Crystal; Symmetry; System; Functional; Remark; Result
monoclinic HfO2; P21/c; Ni on Hf's site, charge +1, spin 1/2, about C1 symmetry, nucleus: O with 1 Ni at 1.95 Å and 2 Hf at 2.37 to 2.40 Å, with the most spin; r2SCAN on HSE06 geometries; "a lower, rearranged state exists; the ground state is unsure"; "C_Q(¹⁷O) -11.2 MHz; spin density integrated over the atom's Voronoi cell 0.825 electrons"
α-quartz SiO2; P3_221, no. 154; As replacing Si paired with a H interstitial defect, charge -1, spin 1/2, about C1 symmetry, nucleus: O with 1 Si at 1.58 Å and 1 As at 1.92 Å, 1.92 Å from the atom with the most spin; PBEsol on HSE06 geometries; "this charge is never the stable one; the sign means little, as η is near 1"; C_Q(¹⁷O) -3.27 MHz